Compound; Space group; System; Method; Remark; Result
orthorhombic GeMn₆N₂Zn; Pmmn; -; DFT (r2SCAN); -; K0 94 GPa
tetragonal FeNdSi; P4/nmm; -; PBEsol+DMFT at 600 K with a fixed double counting, paramagnetic; "4f levels left out; 4f moments left out"; "PM-state E_gap (DMFT) 0.0 eV; m*/m_band (DMFT) 1.50; Sommerfeld coefficient γ per formula unit from DMFT 12.6 mJ/(mol K²); instantaneous local moment (DFT+DMFT) 1.9 μB; long-time local moment from DMFT 0.70 μB"
rhombohedral BRu₃(011̄2) slab; R3̄c; -; DFT (r2SCAN); -; electron work function 4.39 eV
rhombohedral F₆OSiTi; R3m; -; r2SCAN+rVV10; -; "mass density 2.67 g/cm^3; energy relative to competing phases 92 meV/atom; crystal binding energy relative to isolated atoms 5.39 eV atom⁻¹"
triclinic Ca₄Ge₅O₂₄Sr₄Ti₃; P1; -; DFT (r2SCAN); -; energy relative to competing phases 42 meV/atom
cubic CoNi₄Zr; F4̄3m; -; DFT (r2SCAN); -; net magnetic moment μ 0.44 μB per atom
LiNbFe2P2; P21/m; double counting: fixed, bands: r2scan, kelvin: 600; r2SCAN+DMFT at 600 K with a fixed double counting, paramagnetic; -; "PM-state E_gap (DMFT) 0.0 eV; maximum persistent local magnetic moment along one axis in the paramagnetic state (DMFT) 1.00 μB; largest equal-time local moment along one axis in DMFT 1.93 μB"
FePdAs; I-4m2; -; DFT (r2SCAN); -; net magnetic moment μ 0.00 μB per atom
monoclinic Be₄C₂NSc; P2₁/m; -; DFT (r2SCAN); -; K0 204 GPa
tetragonal Ga₂Ni₉Ta; P4/mmm; -; DFT (r2SCAN); -; V/N 11.4 Å^3/atom
Mn3Ni24Ge5; Pm-3m; double counting: fixed, kelvin: 600; r2SCAN+DMFT at 600 K with a fixed double counting, paramagnetic; -; "PM-state E_gap (DMFT) 0.0 eV; maximum persistent local magnetic moment along one axis in the paramagnetic state (DMFT) 3.42 μB; largest equal-time local moment along one axis in DMFT 3.61 μB"
tetragonal Al₂BCo₂Y; P4/mmm; -; DFT (r2SCAN); -; energy of the lowest non-altermagnetic order relative to the lowest altermagnetic order -111.5 meV per magnetic atom
tetragonal MnN₃NbZr₂; P4/nmm; -; a learned potential, on a structure that the potential relaxed and DFT didn't; -; "mean atomic volume of the structure optimised with a machine-learned potential and not with DFT 11.69 Å^3/atom; ΔEf with both energy and relaxation from an ML potential instead of DFT -1.376 eV atom⁻¹; MLIP energy above competing phases (MLIP-relaxed structure, no DFT relaxation) 80 meV/atom"
tetragonal BaCuFeO₅Y(102) slab; P4mm; -; r2SCAN+U; -; surface energy per unit area 1.11 J m-2
triclinic O₃TaTi; P1; -; r2SCAN+U; -; heat of formation -2.88 eV atom⁻¹
orthorhombic Li₃MgNi₃O₈Ru; Cmm2; -; r2SCAN+U; -; heat of formation -1.76 eV atom⁻¹